crystal; system; functional; remark; min. O-Al bond distance [Å]; largest bonded O–Al distance [Å]; bond length between surface O and adsorbate Mo [Å]
bare, unpassivated (0001) surface of the α polymorph of Al₂O₃; "surface O atom (bonded to 3 Al, and to Mo of the adsorbate; 0.1 Å below the adsorbate-free surface's top heavy atom; one of 2 alike) beside the adsorbed product of the step MoCl5 → MoCl4* + Cl*, coverage 0.73 per nm²"; r2SCAN+rVV10; the product may have lower forms; 1.80; 2.05; 2.19